Calculated properties

According to r2SCAN, Si: silicon with 3 Si added, structure 8e9534 has an energy from the start of -0.70 eV. According to PBEsol, ZrO2: monoclinic ZrO2 with 2 Cl and 1 F added, and 2 O removed, in charge state +1, structure 0927fd has an energy from the start of -0.25 eV. According to PBEsol, GaN: GaN with 1 Mg, 2 O and 1 H added, and 1 N removed, in charge state −2, structure 0f44c1 has an energy from the start of -1.88 eV. According to r2SCAN, SiC: 4H-SiC with 3 Si added and 2 C removed, structure 8c64a4 has an energy from the start of -2.49 eV. According to PBEsol, TiN: the TiN(001) surface with 2 Cl and 1 H added, and 1 Ti removed, structure f5feeb has an energy from the start of -2.38 eV. At the r2SCAN level, SiO2: α-quartz with 2 N and 1 O added, structure f19abd shows an energy from the start of -1.50 eV. At the PBEsol level, InSe: monolayer InSe with 1 F and 2 O added, structure 2264e0 shows an energy from the start of -4.30 eV. At the PBEsol level, MgO: MgO with 2 B and 1 N added, and 1 Mg and 1 O removed, in charge state +1, structure 2a91cc shows an energy from the start of -5.55 eV. At the PBEsol level, InP: InP with 2 N added, and 2 In and 1 P removed, structure 22c48e shows an energy from the start of 0.14 eV. According to PBEsol, HfO2: polar orthorhombic HfO2 with 2 Si added, and 2 Hf and 1 O removed, in charge state +2, structure 84f54b has an energy from the start of -0.78 eV. According to PBEsol, MoS2: monolayer MoS2 with 2 Ni and 1 Re added, and 1 Mo and 1 S removed, structure 2d9d51 has an energy from the start of 0.04 eV. According to PBEsol, Ru: the Ru(0001) surface with 1 C, 1 Ru and 3 H added, structure 5bfcaf has an energy from the start of -0.71 eV. According to PBEsol, Ge: germanium with 1 As added and 2 Ge removed, in charge state +1, structure f62da9 has an energy from the start of -0.39 eV. According to r2SCAN, In2O3: In2O3 with 2 Sn added and 3 In removed, in charge state −1, structure af1461 has an energy from the start of -0.29 eV. At the PBEsol level, BN: monolayer hexagonal BN with 1 Al and 4 C added, and 1 B removed, structure 5bf6a1 shows an energy from the start of -6.73 eV. According to PBEsol, GaAs: GaAs with 2 N and 1 H added, and 2 As and 1 Ga removed, in charge state −2, structure 792514 has an energy from the start of 0.78 eV.